Simulation summary

TaCo<sub>6</sub>Al<sub>5</sub> (#65) was studied in EAM (force field), where its lowest optical phonon frequency at Γ (imaginary shown as negative) equals -47.91 1/cm. Within HISS, ZrPd<sub>5</sub>Ga (#123) is found to have a lowest optical phonon frequency at Γ (imaginary shown as negative) of 103.6 1/cm.